Calculated properties

Task: estimate the r2SCAN+rVV10 result for C4H12N2O13Sr2 (space group P-1, no. 2).
Answer: number of electrons in occupied 2p states per C atom 2.5, DOS-weighted average of E − E_VBM over occupied C 2p states -4.30 eV, number of electrons in occupied 2p states per O atom 4.7, DOS-weighted average of E − E_VBM over occupied O 2p states -3.12 eV, number of electrons in occupied 2p states per N atom 1.8 and DOS-weighted average of E − E_VBM over occupied N 2p states -8.09 eV

Q: What does r2SCAN+rVV10 give for La4Bi2TeSe (space group P2/m, no. 10)?
A: The number of electrons in occupied 5d states per La atom is 2.1, the number of electrons in occupied 4f states per La atom is 0.2, the La 4f-band center vs. E_F (occupied states) is -1.91 eV, the number of electrons in occupied 6s states per Bi atom is 1.6, the Bi 6s-band center vs. E_F (occupied states) is -10.82 eV and the number of electrons in occupied 6p states per Bi atom is 3.7.

Q: What does r2SCAN+rVV10 give for MgTe2F10 (space group Ibam, no. 72)?
A: The number of electrons in occupied 5s states per Te atom is 1.6, the DOS-weighted average of E − E_VBM over occupied Te 5s states is -7.15 eV, the number of electrons in occupied 5p states per Te atom is 1.5, the DOS-weighted average of E − E_VBM over occupied Te 5p states is -4.34 eV, the number of electrons in occupied 2p states per F atom is 5.6 and the DOS-weighted average of E − E_VBM over occupied F 2p states is -2.80 eV.

Task: estimate the r2SCAN+U result for perovskite SmTiO3.
Answer: number of electrons in occupied 5d states per Sm atom 1.2, DOS-weighted average of E − E_VBM over occupied Sm 5d states -5.45 eV, number of electrons in occupied 3d states per Ti atom 2.1, DOS-weighted average of E − E_VBM over occupied Ti 3d states -3.62 eV, number of electrons in occupied 2p states per O atom 5.0 and DOS-weighted average of E − E_VBM over occupied O 2p states -4.91 eV

Q: What does r2SCAN give for ScRhAs (space group P-62m, no. 189)?
A: The number of electrons in occupied 4p states per As atom is 3.8 and the As 4p-band center vs. E_F (occupied states) is -4.53 eV.

Q: What does r2SCAN give for LaRuZn4 (space group Cmmm, no. 65)?
A: The number of electrons in occupied 5d states per La atom is 2.7, the La 5d-band center vs. E_F (occupied states) is -2.36 eV, the number of electrons in occupied 4f states per La atom is 0.3, the La 4f-band center vs. E_F (occupied states) is -1.26 eV, the number of electrons in occupied 4d states per Ru atom is 7.8 and the Ru 4d-band center vs. E_F (occupied states) is -2.12 eV.

Q: What does r2SCAN give for Li4Ba3Sn8 (space group C2/m, no. 12)?
A: The number of electrons in occupied 5p states per Ba atom is 6.0, the Ba 5p-band center vs. E_F (occupied states) is -14.23 eV, the number of electrons in occupied 5s states per Sn atom is 1.6, the Sn 5s-band center vs. E_F (occupied states) is -7.21 eV, the number of electrons in occupied 5p states per Sn atom is 3.2 and the Sn 5p-band center vs. E_F (occupied states) is -2.30 eV.

Task: estimate the r2SCAN result for La3TlC (space group Pm-3m, no. 221).
Answer: number of electrons in occupied 5d states per La atom 1.9, number of electrons in occupied 4f states per La atom 0.2, La 4f-band center vs. E_F (occupied states) -1.14 eV, number of electrons in occupied 6s states per Tl atom 1.4, Tl 6s-band center vs. E_F (occupied states) -6.05 eV and number of electrons in occupied 6p states per Tl atom 2.4

Task: estimate the r2SCAN result for MgNbMn4 (space group F-43m).
Answer: number of electrons in occupied 4d states per Nb atom 4.6, Nb 4d-band center vs. E_F (occupied states) -1.99 eV, number of electrons in occupied 3d states per Mn atom 5.8 and Mn 3d-band center vs. E_F (occupied states) -2.42 eV

Q: What does r2SCAN+U give for K3Co2Cl2F5 (space group Imm2, no. 44)?
A: The number of electrons in occupied 2p states per F atom is 5.8 and the DOS-weighted average of E − E_VBM over occupied F 2p states is -3.32 eV.

Q: What does r2SCAN give for Ba2Au4Zn3Al (space group P-4m2, no. 115)?
A: The number of electrons in occupied 5p states per Ba atom is 6.0, the Ba 5p-band center vs. E_F (occupied states) is -13.70 eV, the number of electrons in occupied 5d states per Au atom is 9.8, the Au 5d-band center vs. E_F (occupied states) is -4.81 eV, the number of electrons in occupied 3d states per Zn atom is 10 and the Zn 3d-band center vs. E_F (occupied states) is -7.51 eV.

Task: estimate the r2SCAN+rVV10 result for GdSb2 (space group Cmce, no. 64).
Answer: number of electrons in occupied 5d states per Gd atom 2.2, Gd 5d-band center vs. E_F (occupied states) -2.46 eV, number of electrons in occupied 4f states per Gd atom 7.1, Gd 4f-band center vs. E_F (occupied states) -5.35 eV, number of electrons in occupied 5s states per Sb atom 1.6 and Sb 5s-band center vs. E_F (occupied states) -9.13 eV

Q: What does r2SCAN give for V4SiC2S (space group P-6m2, no. 187)?
A: The number of electrons in occupied 3d states per V atom is 3.9, the V 3d-band center vs. E_F (occupied states) is -3.10 eV, the number of electrons in occupied 3p states per Si atom is 2.9, the Si 3p-band center vs. E_F (occupied states) is -3.75 eV, the number of electrons in occupied 2p states per C atom is 3.3 and the C 2p-band center vs. E_F (occupied states) is -4.74 eV.

Q: What does r2SCAN+rVV10 give for Ba2CaIn2As4 (space group C2/m, no. 12)?
A: The number of electrons in occupied 5p states per Ba atom is 6.0, the DOS-weighted average of E − E_VBM over occupied Ba 5p states is -13.76 eV, the number of electrons in occupied 5s states per In atom is 1.1, the DOS-weighted average of E − E_VBM over occupied In 5s states is -6.42 eV, the number of electrons in occupied 5p states per In atom is 1.8 and the number of electrons in occupied 4s states per As atom is 1.7.

Task: estimate the r2SCAN result for Cs3AcAs2O6 (space group P-3m1).
Answer: number of electrons in occupied 4s states per As atom 1.2, DOS-weighted average of E − E_VBM over occupied As 4s states -7.19 eV, number of electrons in occupied 4p states per As atom 1.9, DOS-weighted average of E − E_VBM over occupied As 4p states -3.47 eV, number of electrons in occupied 2p states per O atom 4.9 and DOS-weighted average of E − E_VBM over occupied O 2p states -2.40 eV

Task: estimate the r2SCAN+rVV10 result for K3PoS2 (space group P-62m).
Answer: number of electrons in occupied 3p states per K atom 6.0, K 3p-band center vs. E_F (occupied states) -14.30 eV, number of electrons in occupied 6p states per Po atom 4.7, Po 6p-band center vs. E_F (occupied states) -1.65 eV, number of electrons in occupied 3p states per S atom 4.8 and S 3p-band center vs. E_F (occupied states) -2.67 eV

Task: estimate the r2SCAN+U result for FeCr(PO4)2 (space group R3).
Answer: number of electrons in occupied 2p states per O atom 5.1 and DOS-weighted average of E − E_VBM over occupied O 2p states -3.62 eV

Task: estimate the r2SCAN result for Ca2Co12Si7 (space group P-6, no. 174).
Answer: number of electrons in occupied 3d states per Co atom 8.0, Co 3d-band center vs. E_F (occupied states) -1.96 eV, number of electrons in occupied 3p states per Si atom 3.1 and Si 3p-band center vs. E_F (occupied states) -3.91 eV

Q: What does r2SCAN give for LaCr2Al20 (space group Fd-3m, no. 227)?
A: The number of electrons in occupied 3p states per Al atom is 2.1 and the Al 3p-band center vs. E_F (occupied states) is -4.35 eV.

Q: What does r2SCAN give for Sc6PtAl3 (space group P21/m, no. 11)?
A: The number of electrons in occupied 3d states per Sc atom is 1.9, the Sc 3d-band center vs. E_F (occupied states) is -1.66 eV, the number of electrons in occupied 5d states per Pt atom is 8.9, the Pt 5d-band center vs. E_F (occupied states) is -3.92 eV, the number of electrons in occupied 3p states per Al atom is 2.6 and the Al 3p-band center vs. E_F (occupied states) is -2.32 eV.

Task: estimate the r2SCAN result for MgPd2Pt (space group Fm-3m, no. 225).
Answer: number of electrons in occupied 4d states per Pd atom 9.5, Pd 4d-band center vs. E_F (occupied states) -2.62 eV, number of electrons in occupied 5d states per Pt atom 9.2 and Pt 5d-band center vs. E_F (occupied states) -2.55 eV

Task: estimate the r2SCAN+rVV10 result for RbLiZnCl4 (space group P21/m).
Answer: number of electrons in occupied 4p states per Rb atom 6.0, DOS-weighted average of E − E_VBM over occupied Rb 4p states -8.92 eV, number of electrons in occupied 3d states per Zn atom 10, DOS-weighted average of E − E_VBM over occupied Zn 3d states -5.12 eV, number of electrons in occupied 3p states per Cl atom 5.7 and DOS-weighted average of E − E_VBM over occupied Cl 3p states -1.51 eV

Task: estimate the r2SCAN result for MgIn (space group C2/m, no. 12).
Answer: number of electrons in occupied 5s states per In atom 1.5, In 5s-band center vs. E_F (occupied states) -5.22 eV, number of electrons in occupied 5p states per In atom 2.7 and In 5p-band center vs. E_F (occupied states) -3.01 eV

Task: estimate the r2SCAN result for Ba2MgSi2O7 (space group P-421m).
Answer: number of electrons in occupied 5p states per Ba atom 5.9, DOS-weighted average of E − E_VBM over occupied Ba 5p states -9.84 eV, number of electrons in occupied 3p states per Si atom 0.9, DOS-weighted average of E − E_VBM over occupied Si 3p states -3.37 eV, number of electrons in occupied 2p states per O atom 5.3 and DOS-weighted average of E − E_VBM over occupied O 2p states -1.79 eV